At the r2SCAN+U level, ZnMn$_3$(P$_2$O$_7$)$_2$ in P2$_1$/c shows an elastic constant (C44) of 47.3 GPa, an elastic constant (C55) of 43.7 GPa, an elastic constant (C66) of 45.8 GPa, an elastic constant (C15) of 9.9 GPa, an elastic constant (C25) of 14.7 GPa and an elastic constant (C35) of 16.8 GPa.
According to r2SCAN+rVV10, RbGa$_2$Br$_8$ (rubidium gallium bromide) in C2/m has a formation energy of -1.00 eV/atom.